Simulation summary

tetragonal Al$_3$P$_2$As in P$\bar{4}$m2, tetragonal / r2SCAN / directionally averaged hole effective mass (harmonic mean): 0.358 m₀